Calculated properties

- triclinic Ga2 O14 P4 Sr1 in P1̄: r2SCAN formation energy per atom -2.51 eV/atom
- orthorhombic La2 P1 S1 in Pmmn: r²SCAN+rVV10 formation energy per atom -2.19 eV/atom
- monoclinic O1 Rb2 Se2 Si1 in C2/m: r²SCAN+rVV10 formation energy per atom -1.64 eV/atom
- monoclinic Ir2 Si1 Y2 in C2/c: r2SCAN formation energy per atom -1.04 eV/atom
- YbPd3B in Pm-3m: r2SCAN formation energy per atom -0.60 eV/atom
- cubic Co1 Ru1 Sc1 Zr1 in F4̄3m: r2SCAN formation energy per atom -0.52 eV/atom
- rhombohedral Ir2 Se3 in R3̄c: r2SCAN formation energy per atom -0.33 eV/atom
- Y2SnF8 in C2/m: r2SCAN formation energy per atom -3.85 eV/atom